iridium (Ir) (Fm$\bar{3}$m), molybdenum atoms randomly occupying iridium lattice sites, N$_{defects}$/N$_{sites}$ = 2.9/100, static ions, directional average
functional: LDA + Kubo-Greenwood on PBEsol geometries
remark: spin-orbit coupling, which is left out, would probably raise it
electrical resistivity in the T → 0 limit: 5.1 μΩ cm
residual electrical resistivity normalized by defect concentration: 1.8 μΩ cm per % of sites

Ti$_{72}$W$_{18}$N$_{10}$ in the amorphous state, quenched from the melt, no thermal motion
functional: PBEsol + Kubo-Greenwood
remark: the same calculation in r2SCAN missed its lab check on glasses; a learned potential made the glass
resistivity at 0 K: 151 μΩ cm